With HSE06, we obtain for Y2SiTe (I41/amd) (remark: doubtful: it includes the strain energy of another functional's geometry) a formation enthalpy of -1.26 eV/atom.
Calculations on AlPdRuMn (F-43m, no. 216) with mBEEF (remark: not the ground state) yield a formation enthalpy of -0.65 eV/atom.
Calculations on Co2Pt2Al (C2/m) with vdW-DF-C09 (remark: doubtful: it includes the strain energy of another functional's geometry) yield a formation enthalpy of -0.38 eV/atom.
Calculations on AuPS2 (Pm, no. 6) with r2SCAN+D4 yield a formation enthalpy of -0.21 eV/atom.